First-principles data

In3GaSb4 (P-43m) | r2SCAN+rVV10 | mean Bader atomic volume of indium 27.3 Å^3 | mean Bader atomic volume of gallium 21.4 Å^3 | mean Bader atomic volume of antimony 40.3 Å^3
CrPa(AsO4)2 (Cm) | r2SCAN+U | calculated energy band gap 0.00 eV